Calculated properties

r2SCAN+rVV10 predicts that C11H9AgCl4N2O2 (space group P21) has a distance to the next valence band of 0.32 eV.
DFT (r2SCAN) predicts that cubic antiperovskite Mg3SbN has a distance to the next valence band of 0.00 eV.
r2SCAN+rVV10 predicts that TbYGeBr2 (space group P3m1) has a distance to the next valence band of 0.00 eV.
r2SCAN+rVV10 predicts that C16H17NO4S2 (space group P-1) has a distance to the next valence band of 0.13 eV.